[DFT-r2SCAN] Sc-Zr-Ni compound Sc₅ZrNi₄ (No. 123) (remark: metallic, and in good metals electrons carry most of the heat): bulk over shear modulus = 2.17, longitudinal sound speed = 5.53 km/s, transverse sound speed = 2.95 km/s, mean sound speed = 3.30 km/s, Debye temperature = 380 K, minimum lattice thermal conductivity = 0.95 W/(m K)
[DFT-r2SCAN] EuAsO₂Br (No. 11): net moment = 1.40 μB/atom
[DFT-r2SCAN] Mo-Zn-Al compound MoZnAl₂ (No. 139): field gradient Vzz (Mo) = -13.9 ×10²¹ V/m², field gradient's asymmetry (Mo) = 0.00, quadrupole coupling size (Mo) = 7.40 MHz, highest NQR line (Mo) = 2.22 MHz, field gradient Vzz (Zn) = 7.57 ×10²¹ V/m², field gradient's asymmetry (Zn) = 0.00
[r2SCAN+rVV10] thallium barium uranium sulfide (Tl₃Ba₂US₆) (No. 12): nearest neighbours (U–S) = 2.62 Å, nearest neighbours (Tl–S) = 3.06 Å, nearest neighbours (Ba–S) = 3.11 Å
[DFT-r2SCAN] V-Cr-Mn compound VCrMn₃ (No. 63): volume = 14.1 Å³/atom
[DFT-r2SCAN] RhPt9Ga2 (P4/mmm): volume = 15.0 Å³/atom
[DFT-r2SCAN] Ba-Ga compound Ba₃Ga₂ (No. 176): mean Bader charge (Ba) = 1.01 e, mean Bader charge (Ga) = -1.51 e
[DFT-HSE06] yttrium aluminum oxide (YAlO₃) (No. 63): calculated band gap = 5.74 eV
[DFT-r2SCAN] La-Ag-Ga-Sn compound LaAg₂GaSn (No. 129): states at the Fermi level per eV per atom of its element (La 5d) = 0.66, states at the Fermi level per eV per atom of its element (La 4f) = 0.099, states at the Fermi level per eV per atom of its element (Ag 4d) = 0.068, states at the Fermi level per eV per atom of its element (Ga 4s) = 0.050, states at the Fermi level per eV per atom of its element (Ga 4p) = 0.37, states at the Fermi level per eV per atom of its element (Sn 5s) = 0.030
[r2SCAN+U+rVV10] cesium cobalt scandium chloride (CsCoScCl₆) (No. 5): energy above hull = 45 meV/atom, density = 2.71 g/cm³
[r2SCAN+rVV10] sodium thallium silver chloride (Na₂TlAg₃Cl₆) (No. 12): mean Bader charge (Na) = 0.88 e, mean Bader charge (Tl) = 0.69 e, mean Bader charge (Ag) = 0.61 e, mean Bader charge (Cl) = -0.72 e
[DFT-r2SCAN] Fe-Pt compound FePt₂ (No. 63): states at Fermi level with spin-orbit coupling = 0.66 per eV per atom, cohesive energy with spin-orbit coupling = 5.24 eV/atom
[DFT-r2SCAN] zirconium nickel sulfide (Zr₃NiS) (No. 62): nearest neighbours (Zr–Ni) = 2.56 Å, nearest neighbours (Zr–S) = 2.62 Å
[DFT-r2SCAN] Ti-V-Mo-Pt compound TiVMoPt (No. 216): Curie temperature = 321 K, mean field temperature = 376 K, Curie Weiss temperature = 376 K, magnon bandwidth = 295 meV
[DFT-r2SCAN] lanthanum iridium oxide (La₅Ir₂O₁₂) (No. 12): mean Bader charge (La) = 2.16 e, mean Bader charge (Ir) = 1.87 e, mean Bader charge (O) = -1.21 e
[DFT-r2SCAN] Rh-Cu-In compound Rh₃CuIn₂ (No. 123): resistivity times mean free path along worst axis = 18.7 ×10⁻¹⁶ Ω m²
[DFT-r2SCAN] Fe-Pd-Al compound Fe₂Pd₈Al (No. 12): plasma frequency = 4.17 eV, rms Fermi velocity = 4.39 ×10⁵ m/s, resistivity times mean free path = 15.7 ×10⁻¹⁶ Ω m², lowest plasma frequency = 3.71 eV, highest plasma frequency = 4.50 eV, resistivity times mean free path along best axis = 14.6 ×10⁻¹⁶ Ω m²
[DFT-r2SCAN] palladium silicide (Pd₄Si) (No. 125): states at the Fermi level = 0.40 per eV per atom
[DFT-r2SCAN] Fe-Ni-Ir compound Fe₂NiIr (No. 65): volume = 12.4 Å³/atom
[DFT-r2SCAN] Ca-Mg-Zn compound Ca₃MgZn₈ (No. 160): bulk modulus = 57 GPa
[r2SCAN+rVV10] C₁₂H₈AgN₃O₃S (No. 2): electrons per atom (filled shells, Ag 4d) = 9.8, band centre from the valence band top (filled shells, Ag 4d) = -1.82 eV, electrons per atom (filled shells, C 2p) = 2.7, band centre from the valence band top (filled shells, C 2p) = -5.41 eV, electrons per atom (filled shells, O 2p) = 4.5, band centre from the valence band top (filled shells, O 2p) = -3.57 eV
[DFT-r2SCAN] SrPd3O4 (Pm-3n): reflectance (450 nm) = 38 %, reflectance (550 nm) = 31 %, reflectance (633 nm) = 42 %, reflectance (650 nm) = 46 %
[DFT-r2SCAN] Ba-Pt-Ga-Al compound Ba₂Pt₆GaAl (No. 166): states at the Fermi level per eV per atom of its element (Ba 5d) = 0.11, states at the Fermi level per eV per atom of its element (Pt 5d) = 0.15, states at the Fermi level per eV per atom of its element (Ga 4s) = 0.004, states at the Fermi level per eV per atom of its element (Ga 4p) = 0.17, states at the Fermi level per eV per atom of its element (Al 3p) = 0.093
[r2SCAN+rVV10 shifted to the HSE06 gap] C₁₈H₁₃BrN₂O₂ (No. 7): refractive index at 589 nm (at 40° from c) = 1.81, refractive index at 589 nm (along b) = 1.96, refractive index at 589 nm (at 44° from a) = 2.49